Relaxed structures from a DFT study of these cases:
- (dimethylamino)dimethyl(octyl)silane adsorbed on amorphous HfO2 with 6.7 OH per nm²
- the reaction SiMe2(nOct)(NMe2) → SiMe2(nOct)* + NMe2* (SiMe2(nOct)(NMe2) = (dimethylamino)dimethyl(octyl)silane) on amorphous HfO2 with 6.7 OH per nm²
- the reaction O-H* + SiMe2(nOct)(NMe2) → O-SiMe2(nOct)* + HNMe2 (SiMe2(nOct)(NMe2) = (dimethylamino)dimethyl(octyl)silane) on amorphous HfO2 with 6.7 OH per nm²

They can include metastable forms and reference structures, such as a clean host or a free molecule. Learned potentials proposed many of the starting structures, and made any amorphous part.

A slab (C12H57Hf56NO126Si), relaxed in r2SCAN+rVV10 with the first 98 atoms held:
253
Lattice="15.2472 0 0 -0.319 15.6743 0 0 0 35" pbc="T T F"
H 7.604 2.005 6
H -0.179 9.842 6
O 8.225 2.324 6.655
O 0.442 10.161 6.655
H 1.45 0.731 7.021
H 4.524 0.804 7.006
H 8.914 8.568 7.021
H 11.988 8.641 7.006
O 8.821 7.727 7.479
O 1.038 15.564 7.479
O 3.826 1.022 7.627
O 11.291 8.86 7.627
H 10.919 1.131 7.691
H 3.136 8.968 7.691
O 7.547 5.319 7.87
O -0.236 13.156 7.87
O 5.129 7.232 8.066
O 12.593 15.069 8.066
Hf 7.816 3.453 8.209
H 10.625 4.383 8.22
Hf 0.032 11.29 8.209
H 2.842 12.22 8.22
O 5.897 3.012 8.3
O 10.089 3.586 8.312
O 13.361 10.85 8.3
O 2.306 11.423 8.312
O 10.721 0.922 8.61
Hf 7.031 7.106 8.558
O 2.938 8.759 8.61
Hf 14.495 14.944 8.558
O 2.511 3.734 8.75
O 9.975 11.571 8.75
O 11.856 6.194 8.916
Hf 10.344 7.409 8.914
O 4.073 14.031 8.916
Hf 2.561 15.247 8.914
Hf 4.123 2.649 8.981
H 1.353 7.215 8.958
Hf 11.587 10.486 8.981
H 8.817 15.052 8.958
O 14.827 1.235 9.287
O 7.044 9.072 9.287
O 0.89 6.638 9.578
O 8.354 14.475 9.578
O 14.596 4.25 9.751
Hf 4.214 7.455 9.782
O 6.813 12.088 9.751
Hf 11.678 15.292 9.782
O 8.764 6.704 9.932
O 0.981 14.541 9.932
Hf 10.463 2.474 10.042
Hf 2.68 10.312 10.042
O 3.262 1.059 10.13
O 8.433 2.797 10.117
Hf 1.417 4.688 10.109
O 10.726 8.896 10.13
O 0.65 10.634 10.117
Hf 8.881 12.526 10.109
Hf 13.088 5.505 10.356
O 3.423 5.713 10.39
O 6.07 6.754 10.431
Hf 5.305 13.342 10.356
O 10.887 13.55 10.39
O 13.534 14.591 10.431
O 11.571 4.074 10.567
O 3.788 11.911 10.567
O 12.37 1.489 10.836
Hf 14.381 2.308 10.78
O 4.586 9.326 10.836
Hf 6.598 10.145 10.78
O 4.514 3.097 10.872
O 11.978 10.934 10.872
O 10.217 0.44 10.973
O 13.995 7.212 10.951
O 2.434 8.277 10.973
O 6.212 15.049 10.951
O 1.076 2.909 11.216
O 8.54 10.746 11.216
O 6.831 4.718 11.661
Hf 7.788 6.702 11.7
Hf 0.68 7.495 11.69
O 14.295 12.555 11.661
Hf 0.005 14.54 11.7
Hf 8.144 15.332 11.69
Hf 4.758 4.939 11.828
Hf 12.222 12.776 11.828
Hf 2.804 2.056 11.92
Hf 10.268 9.893 11.92
O 0.854 5.526 11.956
O 8.318 13.363 11.956
O 11.955 6.266 12.061
O 4.172 14.104 12.061
O 10.081 2.694 12.168
Hf 8.046 3.218 12.179
O 13.575 4.257 12.203
O 2.298 10.531 12.168
Hf 0.263 11.055 12.179
O 5.792 12.094 12.203
O 1.736 0.346 12.334
O 14.595 0.882 12.261
O 7.281 1.345 12.331
O 9.203 8.186 12.337
O 6.815 8.721 12.26
O 14.742 9.184 12.329
O 9.192 5.187 12.548
O 3.048 4.081 12.594
Hf 11.303 4.395 12.632
O 10.512 11.916 12.596
Hf 3.527 12.227 12.634
O 1.408 13.024 12.552
Hf 11.381 0.894 12.739
Hf 3.59 8.727 12.748
O 4.587 6.866 12.79
Hf 13.144 7.807 12.765
O 12.051 14.701 12.784
Hf 5.361 15.639 12.769
O 4.216 1.238 13.163
O 11.676 9.077 13.163
O 9.633 0.074 13.462
O 12.133 2.629 13.488
O 1.844 7.911 13.47
O 4.35 10.461 13.497
Hf 14.953 4.731 13.608
O 14.535 6.729 13.609
Hf 7.171 12.564 13.609
O 6.758 14.564 13.611
O 7.345 6.658 13.728
O 14.811 14.494 13.728
O 5.151 4.566 13.917
O 12.616 12.406 13.919
Hf 0.578 0.93 13.988
Hf 8.04 8.765 13.99
O 2.19 2.271 14.22
O 14.926 2.762 14.234
O 7.884 3.572 14.241
O 9.65 10.113 14.242
O 7.145 10.599 14.244
O 0.101 11.407 14.245
O 10.7 4.812 14.529
O 2.92 12.648 14.53
Hf 3.078 4.209 14.58
Hf 10.543 12.052 14.58
Hf 12.937 14.522 14.745
O 11.824 0.54 14.823
O 1.384 5.266 14.804
Hf 8.739 5.511 14.76
Hf 5.47 6.684 14.752
O 4.031 8.375 14.837
O 8.849 13.107 14.799
Hf 0.96 13.347 14.758
H 14.993 7.144 14.932
H 7.216 14.963 14.931
O 5.95 1.387 15.015
O 13.405 9.224 15.015
Hf 13.134 2.311 15.137
O 13.428 4.488 15.116
O 9.446 7.581 15.067
Hf 5.355 10.148 15.147
O 5.639 12.328 15.104
O 1.663 15.415 15.067
Hf 3.675 1.024 15.168
Hf 11.139 8.859 15.17
O 12.242 7.079 15.326
O 4.46 14.92 15.315
O 14.252 0.576 15.391
Hf 6.19 3.421 15.375
Hf 2.189 7.285 15.379
O 6.469 8.414 15.393
Hf 13.654 11.256 15.378
Hf 9.651 15.143 15.359
O 3.731 5.941 15.62
O 11.19 13.795 15.616
O 4.118 3.025 15.814
O 11.581 10.87 15.815
O 7.593 15.22 15.849
O 6.816 5.368 15.859
O 0.119 7.392 15.85
O 14.275 13.207 15.863
Hf 11.875 5.261 16.096
Hf 4.101 13.107 16.094
H 0.45 2.964 16.733
O 11.957 3.091 16.683
O 9.766 5.307 16.708
O 4.209 10.943 16.714
O 1.989 13.137 16.709
Hf 6.273 0.318 16.806
O 10.065 0.822 16.846
Hf 13.721 8.146 16.812
H 8.465 10.762 16.778
H 11.21 2.498 16.916
O 2.311 8.513 16.954
H 3.481 10.358 16.999
H 1.009 1.325 17.104
O 6.671 2.449 17.168
O 14.136 10.277 17.169
O 4.215 0.845 17.252
O 11.661 8.711 17.255
H 9.298 0.879 17.436
C 1.044 2.366 17.434
H 2.073 2.73 17.355
H 9.377 5.765 17.458
H 1.543 8.568 17.542
H 1.587 13.555 17.475
O 12.983 6.226 17.633
H 11.595 9.595 17.637
H 10.45 12.232 17.648
O 5.251 14.058 17.614
H 4.131 1.7 17.69
H 6.961 10.771 17.708
H 8.063 13.031 17.658
C 8.048 10.89 17.782
H 7.144 2.636 17.983
H 14.602 10.462 17.988
H 12.158 13.942 18.042
H 14.081 0.196 18.114
H 8.422 10.075 18.408
C 8.415 12.255 18.351
H 5.668 13.704 18.401
H 9.767 14.568 18.407
O 7.423 0.411 18.471
H 13.25 5.968 18.517
O 14.842 8.219 18.495
H -0.053 4.946 18.59
C 9.914 12.436 18.581
H 11.689 0.575 18.735
H 13.258 2.49 18.796
H 2.205 0.401 18.919
H 7.444 15.327 18.95
H -0.118 7.445 18.984
C 11.762 14.169 19.039
C 13.785 0.423 19.147
C 10.271 13.84 19.056
Si 0.442 2.622 19.183
H 10.268 11.689 19.303
H 7.886 12.413 19.301
C 13.962 1.924 19.422
C 12.026 15.638 19.364
C 0.374 4.477 19.483
H 1.375 4.891 19.623
H 12.302 13.52 19.74
H 14.141 15.517 19.788
C 2.189 0.614 19.989
H 9.865 14.008 20.062
N 1.616 1.921 20.248
H 3.228 0.573 20.341
H 15.01 4.754 20.346
H 12.056 0.171 20.403
H 13.662 2.138 20.458
H 1.32 15.479 20.496
C 1.551 2.21 21.667
H 1.17 3.219 21.837
H 2.551 2.154 22.113
H 0.906 1.506 22.215

A slab (C12H57Hf56NO126Si), relaxed in r2SCAN+rVV10 with the first 98 atoms held:
253
Lattice="15.2472 0 0 -0.319 15.6743 0 0 0 35" pbc="T T F"
H 7.604 2.005 6
H -0.179 9.842 6
O 8.225 2.324 6.655
O 0.442 10.161 6.655
H 1.45 0.731 7.021
H 4.524 0.804 7.006
H 8.914 8.568 7.021
H 11.988 8.641 7.006
O 8.821 7.727 7.479
O 1.038 15.564 7.479
O 3.826 1.022 7.627
O 11.291 8.86 7.627
H 10.919 1.131 7.691
H 3.136 8.968 7.691
O 7.547 5.319 7.87
O -0.236 13.156 7.87
O 5.129 7.232 8.066
O 12.593 15.069 8.066
Hf 7.816 3.453 8.209
H 10.625 4.383 8.22
Hf 0.032 11.29 8.209
H 2.842 12.22 8.22
O 5.897 3.012 8.3
O 10.089 3.586 8.312
O 13.361 10.85 8.3
O 2.306 11.423 8.312
O 10.721 0.922 8.61
Hf 7.031 7.106 8.558
O 2.938 8.759 8.61
Hf 14.495 14.944 8.558
O 2.511 3.734 8.75
O 9.975 11.571 8.75
O 11.856 6.194 8.916
Hf 10.344 7.409 8.914
O 4.073 14.031 8.916
Hf 2.561 15.247 8.914
Hf 4.123 2.649 8.981
H 1.353 7.215 8.958
Hf 11.587 10.486 8.981
H 8.817 15.052 8.958
O 14.827 1.235 9.287
O 7.044 9.072 9.287
O 0.89 6.638 9.578
O 8.354 14.475 9.578
O 14.596 4.25 9.751
Hf 4.214 7.455 9.782
O 6.813 12.088 9.751
Hf 11.678 15.292 9.782
O 8.764 6.704 9.932
O 0.981 14.541 9.932
Hf 10.463 2.474 10.042
Hf 2.68 10.312 10.042
O 3.262 1.059 10.13
O 8.433 2.797 10.117
Hf 1.417 4.688 10.109
O 10.726 8.896 10.13
O 0.65 10.634 10.117
Hf 8.881 12.526 10.109
Hf 13.088 5.505 10.356
O 3.423 5.713 10.39
O 6.07 6.754 10.431
Hf 5.305 13.342 10.356
O 10.887 13.55 10.39
O 13.534 14.591 10.431
O 11.571 4.074 10.567
O 3.788 11.911 10.567
O 12.37 1.489 10.836
Hf 14.381 2.308 10.78
O 4.586 9.326 10.836
Hf 6.598 10.145 10.78
O 4.514 3.097 10.872
O 11.978 10.934 10.872
O 10.217 0.44 10.973
O 13.995 7.212 10.951
O 2.434 8.277 10.973
O 6.212 15.049 10.951
O 1.076 2.909 11.216
O 8.54 10.746 11.216
O 6.831 4.718 11.661
Hf 7.788 6.702 11.7
Hf 0.68 7.495 11.69
O 14.295 12.555 11.661
Hf 0.005 14.54 11.7
Hf 8.144 15.332 11.69
Hf 4.758 4.939 11.828
Hf 12.222 12.776 11.828
Hf 2.804 2.056 11.92
Hf 10.268 9.893 11.92
O 0.854 5.526 11.956
O 8.318 13.363 11.956
O 11.955 6.266 12.061
O 4.172 14.104 12.061
O 10.081 2.694 12.168
Hf 8.046 3.218 12.179
O 13.575 4.257 12.203
O 2.298 10.531 12.168
Hf 0.263 11.055 12.179
O 5.792 12.094 12.203
O 14.603 0.881 12.246
O 1.745 0.341 12.325
O 7.28 1.345 12.332
O 9.201 8.185 12.339
O 6.81 8.732 12.265
O 14.747 9.182 12.335
O 9.17 5.186 12.545
O 1.414 13.023 12.545
O 3.046 4.089 12.587
Hf 11.34 4.365 12.639
O 10.512 11.922 12.593
Hf 3.52 12.23 12.632
Hf 3.588 8.728 12.746
Hf 11.386 0.919 12.772
O 4.583 6.867 12.794
Hf 13.138 7.787 12.788
O 12.046 14.713 12.791
Hf 5.361 15.635 12.766
O 4.23 1.252 13.151
O 11.698 9.105 13.152
O 9.635 0.087 13.472
O 1.846 7.91 13.474
O 4.35 10.461 13.489
O 12.146 2.636 13.57
Hf 14.957 4.725 13.611
O 14.566 6.728 13.605
Hf 7.169 12.567 13.606
O 6.766 14.568 13.605
O 7.333 6.67 13.728
O 14.808 14.482 13.715
O 5.147 4.567 13.919
O 12.612 12.411 13.919
Hf 0.568 0.932 13.961
Hf 8.029 8.775 13.988
O 2.191 2.275 14.19
O 9.644 10.116 14.215
O 0.097 11.418 14.245
O 14.931 2.767 14.265
O 7.877 3.573 14.251
O 7.143 10.607 14.268
O 10.686 4.854 14.497
O 2.902 12.625 14.534
Hf 3.081 4.216 14.57
Hf 10.535 12.054 14.577
Hf 8.723 5.513 14.739
Hf 12.915 14.522 14.735
O 1.383 5.258 14.812
Hf 5.464 6.695 14.755
O 4.023 8.381 14.841
O 8.842 13.109 14.8
Hf 0.951 13.351 14.755
O 11.811 0.533 14.869
H 14.993 7.109 14.935
H 7.204 14.975 14.925
O 5.944 1.404 15.019
O 13.436 9.259 15.01
O 1.66 15.421 15.049
Hf 3.668 1.021 15.142
O 13.449 4.525 15.149
O 9.437 7.6 15.068
Hf 11.123 8.861 15.134
Hf 5.341 10.156 15.144
O 5.626 12.336 15.088
O 12.258 7.106 15.18
O 14.256 0.545 15.325
Hf 13.189 2.313 15.271
O 4.457 14.925 15.261
Hf 6.18 3.434 15.378
Hf 2.184 7.286 15.38
O 6.46 8.423 15.398
Hf 13.649 11.28 15.373
Hf 9.643 15.128 15.369
O 3.725 5.946 15.619
O 11.181 13.776 15.621
O 4.093 3.025 15.815
O 11.567 10.866 15.812
O 7.574 15.231 15.845
O 6.8 5.378 15.86
O 0.107 7.354 15.865
O 14.286 13.218 15.868
Hf 11.861 5.309 16.039
Hf 4.093 13.124 16.072
H 1.126 2.438 16.379
O 11.815 3.169 16.625
O 9.746 5.339 16.686
O 4.21 10.959 16.716
O 1.996 13.183 16.717
Hf 6.261 0.333 16.796
H 11.041 2.606 16.818
Hf 13.727 8.19 16.774
O 10.048 0.714 16.932
H 0.706 0.835 17.021
O 2.294 8.518 16.953
H 3.48 10.379 17.005
H -0.041 4.396 17.127
O 4.181 0.856 17.237
C 0.72 1.901 17.242
O 6.644 2.46 17.181
O 11.652 8.706 17.224
O 14.119 10.305 17.175
H 9.341 5.816 17.415
H 12.194 0.13 17.531
H 9.273 0.758 17.515
N 14.61 2.407 17.522
H 1.53 8.572 17.547
H 1.631 13.675 17.459
H 4.123 1.748 17.598
O 12.856 6.325 17.634
H 11.592 9.613 17.551
O 5.221 14.094 17.583
H 13.44 14.932 17.57
C 14.759 3.815 17.938
H 7.115 2.644 17.997
H 14.576 10.481 18
H 1.393 2.079 18.09
C 12.749 15.558 18.138
H 13.793 4.249 18.171
O 7.388 0.417 18.485
H 12.524 6.518 18.514
O 14.807 8.26 18.491
H 5.483 13.821 18.464
Si 13.877 1.402 18.834
H 0.159 3.905 18.824
H 15.024 7.438 18.937
H 6.494 11.753 18.888
H 0.033 14.701 18.901
H 12.382 14.956 18.976
H 7.364 15.307 18.952
H 11.902 2.886 19.107
H 4.04 12.185 19.242
H 1.453 15.664 19.259
H 1.494 12.775 19.621
C 0.511 15.304 19.685
C 12.636 2.432 19.773
H 3.391 14.457 19.878
C 6.591 11.801 19.977
C 15.183 0.825 20.065
H 7.629 12.041 20.213
H 5.86 13.832 20.212
C 4.16 12.492 20.289
H 0.545 1.66 20.429
H 13.112 3.222 20.359
H 6.382 10.801 20.362
H 12.098 1.784 20.47
C 5.625 12.818 20.572
C 1.745 13.236 20.587
C 3.214 13.647 20.596
H 14.57 0.534 20.931
H 3.876 11.613 20.88
C 0.783 14.387 20.877
H -0.177 13.984 21.216
H 1.606 12.448 21.335
H 3.455 14.058 21.585
H 5.771 12.884 21.655
H 1.174 14.982 21.711

A slab (C12H57Hf56NO126Si), relaxed in r2SCAN+rVV10 with the first 98 atoms held:
253
Lattice="15.2472 0 0 -0.319 15.6743 0 0 0 35" pbc="T T F"
H 7.604 2.005 6
H -0.179 9.842 6
O 8.225 2.324 6.655
O 0.442 10.161 6.655
H 1.45 0.731 7.021
H 4.524 0.804 7.006
H 8.914 8.568 7.021
H 11.988 8.641 7.006
O 8.821 7.727 7.479
O 1.038 15.564 7.479
O 3.826 1.022 7.627
O 11.291 8.86 7.627
H 10.919 1.131 7.691
H 3.136 8.968 7.691
O 7.547 5.319 7.87
O -0.236 13.156 7.87
O 5.129 7.232 8.066
O 12.593 15.069 8.066
Hf 7.816 3.453 8.209
H 10.625 4.383 8.22
Hf 0.032 11.29 8.209
H 2.842 12.22 8.22
O 5.897 3.012 8.3
O 10.089 3.586 8.312
O 13.361 10.85 8.3
O 2.306 11.423 8.312
O 10.721 0.922 8.61
Hf 7.031 7.106 8.558
O 2.938 8.759 8.61
Hf 14.495 14.944 8.558
O 2.511 3.734 8.75
O 9.975 11.571 8.75
O 11.856 6.194 8.916
Hf 10.344 7.409 8.914
O 4.073 14.031 8.916
Hf 2.561 15.247 8.914
Hf 4.123 2.649 8.981
H 1.353 7.215 8.958
Hf 11.587 10.486 8.981
H 8.817 15.052 8.958
O 14.827 1.235 9.287
O 7.044 9.072 9.287
O 0.89 6.638 9.578
O 8.354 14.475 9.578
O 14.596 4.25 9.751
Hf 4.214 7.455 9.782
O 6.813 12.088 9.751
Hf 11.678 15.292 9.782
O 8.764 6.704 9.932
O 0.981 14.541 9.932
Hf 10.463 2.474 10.042
Hf 2.68 10.312 10.042
O 3.262 1.059 10.13
O 8.433 2.797 10.117
Hf 1.417 4.688 10.109
O 10.726 8.896 10.13
O 0.65 10.634 10.117
Hf 8.881 12.526 10.109
Hf 13.088 5.505 10.356
O 3.423 5.713 10.39
O 6.07 6.754 10.431
Hf 5.305 13.342 10.356
O 10.887 13.55 10.39
O 13.534 14.591 10.431
O 11.571 4.074 10.567
O 3.788 11.911 10.567
O 12.37 1.489 10.836
Hf 14.381 2.308 10.78
O 4.586 9.326 10.836
Hf 6.598 10.145 10.78
O 4.514 3.097 10.872
O 11.978 10.934 10.872
O 10.217 0.44 10.973
O 13.995 7.212 10.951
O 2.434 8.277 10.973
O 6.212 15.049 10.951
O 1.076 2.909 11.216
O 8.54 10.746 11.216
O 6.831 4.718 11.661
Hf 7.788 6.702 11.7
Hf 0.68 7.495 11.69
O 14.295 12.555 11.661
Hf 0.005 14.54 11.7
Hf 8.144 15.332 11.69
Hf 4.758 4.939 11.828
Hf 12.222 12.776 11.828
Hf 2.804 2.056 11.92
Hf 10.268 9.893 11.92
O 0.854 5.526 11.956
O 8.318 13.363 11.956
O 11.955 6.266 12.061
O 4.172 14.104 12.061
O 10.081 2.694 12.168
Hf 8.046 3.218 12.179
O 13.575 4.257 12.203
O 2.298 10.531 12.168
Hf 0.263 11.055 12.179
O 5.792 12.094 12.203
O 14.602 0.881 12.247
O 1.743 0.34 12.324
O 7.28 1.346 12.331
O 9.2 8.186 12.338
O 6.809 8.73 12.265
O 14.747 9.182 12.335
O 9.17 5.185 12.547
O 1.412 13.019 12.543
O 3.045 4.089 12.586
Hf 11.341 4.365 12.64
O 10.512 11.921 12.592
Hf 3.518 12.232 12.631
Hf 3.589 8.728 12.744
Hf 11.384 0.919 12.773
O 4.584 6.867 12.793
Hf 13.138 7.788 12.785
O 12.044 14.713 12.791
Hf 5.362 15.638 12.762
O 4.226 1.245 13.152
O 11.695 9.101 13.154
O 9.632 0.087 13.472
O 1.847 7.909 13.473
O 4.349 10.464 13.487
O 12.147 2.634 13.57
Hf 14.955 4.726 13.613
O 14.563 6.729 13.608
Hf 7.165 12.569 13.609
O 6.758 14.567 13.608
O 7.334 6.669 13.728
O 14.806 14.481 13.715
O 5.147 4.566 13.918
O 12.611 12.412 13.919
Hf 0.568 0.931 13.961
Hf 8.03 8.774 13.988
O 2.192 2.275 14.187
O 7.876 3.57 14.25
O 9.644 10.116 14.217
O 0.096 11.418 14.246
O 14.932 2.767 14.265
O 7.144 10.607 14.262
O 10.686 4.85 14.5
O 2.91 12.65 14.528
Hf 3.08 4.216 14.569
Hf 10.534 12.055 14.577
Hf 8.723 5.512 14.74
Hf 12.912 14.522 14.735
O 1.381 5.26 14.813
Hf 5.465 6.693 14.754
O 4.024 8.381 14.838
O 8.84 13.11 14.798
Hf 0.95 13.349 14.752
O 11.808 0.534 14.869
H 14.996 7.119 14.939
H 7.195 14.971 14.935
O 5.938 1.398 15.018
O 13.432 9.258 15.014
O 1.662 15.419 15.047
Hf 3.668 1.018 15.146
O 13.443 4.521 15.144
O 9.438 7.598 15.067
Hf 11.124 8.862 15.139
Hf 5.342 10.154 15.14
O 5.63 12.334 15.109
O 12.258 7.105 15.201
O 14.254 0.545 15.324
Hf 13.189 2.314 15.271
O 4.458 14.92 15.297
Hf 6.179 3.428 15.377
Hf 2.185 7.291 15.377
O 6.461 8.422 15.397
Hf 13.646 11.281 15.377
Hf 9.637 15.128 15.37
O 3.724 5.948 15.619
O 11.176 13.779 15.62
O 4.093 3.026 15.813
O 11.567 10.87 15.812
O 6.799 5.375 15.859
O 0.113 7.368 15.866
O 14.279 13.219 15.869
O 7.566 15.223 15.854
Hf 11.858 5.305 16.046
Hf 4.085 13.11 16.087
H 1.149 2.403 16.351
O 11.826 3.167 16.64
O 9.745 5.336 16.687
O 4.163 10.939 16.676
O 1.975 13.148 16.709
Hf 6.247 0.324 16.803
H 11.053 2.605 16.836
Hf 13.723 8.19 16.781
O 10.036 0.72 16.929
O 2.304 8.542 16.944
H 3.429 10.347 16.937
H 0.711 0.812 17.01
H 0.018 4.385 17.083
O 4.175 0.87 17.242
C 0.743 1.88 17.222
O 6.643 2.453 17.177
O 11.652 8.714 17.227
O 14.115 10.306 17.18
H 9.344 5.815 17.416
H 9.262 0.761 17.512
N 14.644 2.41 17.51
H 1.539 8.596 17.536
H 1.576 13.569 17.476
H 12.152 0.211 17.569
H 4.122 1.767 17.595
O 12.873 6.319 17.626
H 11.591 9.618 17.559
O 5.188 14.088 17.625
H 13.373 14.969 17.566
C 14.819 3.82 17.907
H 7.113 2.635 17.994
H 14.574 10.478 18.006
H 1.428 2.053 18.061
H 13.861 4.269 18.143
C 12.715 15.613 18.154
O 7.368 0.413 18.493
O 14.809 8.26 18.494
H 5.342 13.888 18.549
H 12.681 6.406 18.562
Si 13.913 1.424 18.835
H 0.229 3.912 18.784
H 15.064 7.448 18.939
H 4.612 9.305 18.912
H -0.144 14.605 18.916
H 5.051 11.779 19.005
H 12.352 15.016 18.998
H 7.337 15.302 18.963
H 2.702 10.981 19.145
H 12.013 2.993 19.152
H 1.38 15.44 19.165
H 2.971 13.446 19.358
H 6.193 9.67 19.613
H 0.673 12.471 19.698
C 0.431 15.185 19.65
C 12.73 2.495 19.805
C 5.116 9.775 19.759
C 4.704 11.236 19.89
C -0.011 0.8 20.026
C 3.197 11.401 20.03
C 2.727 12.837 20.239
H 0.686 1.596 20.312
H 13.249 3.251 20.397
H 12.169 1.863 20.497
C 1.233 12.9 20.541
H 4.846 9.213 20.656
H 5.2 11.688 20.757
H 14.657 0.6 20.939
H 2.855 10.795 20.878
C 0.671 14.284 20.862
H 3.277 13.284 21.077
H 1.04 12.237 21.392
H 14.957 14.154 21.37
H 1.326 14.794 21.579
